When orthorhombic ScAlNb2Te6 (Pmn2_1) is calculated with r2SCAN+rVV10, the mean atomic volume is 27.3 A^3/atom.
We ran r2SCAN+rVV10 on triclinic GeV2S7 (P1) and found that its mean atomic volume is 22.2 A^3/atom.
When Sc2Ir5SnB2 (P4/mbm) is calculated with r2SCAN, the elastic shear modulus is 118 GPa and the modulus of elasticity in tension is 305 GPa.
We ran r2SCAN on monoclinic Sr2La2O5 (C2/m) and found that its E_f is -3.33 eV per atom.
When monoclinic CuMgNiCoSe4 (P2_1/m) is calculated with r2SCAN+rVV10, the mean atomic volume is 17.6 A^3/atom.
When triclinic Pr2B4O8ICl (P1) is calculated with HSE06 (remark: 4f levels left out), the calculated Eg^dir is 5.12 eV.
When the orthorhombic Mo2Re2H3(021) surface (Pbam) is calculated with r2SCAN, the surface energy per unit area is 2.53 J m⁻².
We ran HSE06 on monoclinic Na21CaZr12O35(NO2) (Pm) and found that its ρ is 4.01 g/cc and its E_compound − E_competing phases is 50 meV atom⁻¹.
We ran r2SCAN+U on Gd2VO5 (Pna21) and found that its E_f is -3.33 eV per atom.
When trigonal Ti2SnS6 (P-31m) is calculated with rev-vdW-DF2, the mean atomic volume is 20.4 A^3/atom.
We ran r2SCAN+rVV10 on orthorhombic Hf2SnO5 (Pnma) and found that its ρ is 8.88 g/cc, its E_compound − E_competing phases is 77 meV atom⁻¹ and its E_coh per atom is 7.07 eV per atom.
When NaYV2O6 (Pmc21) (bands: r2scan, kelvin: 600) is calculated with r2SCAN+DMFT on the frontier bands at 600 K, the z component of the instantaneous local moment in frontier-band DMFT is 1.02 μ_B.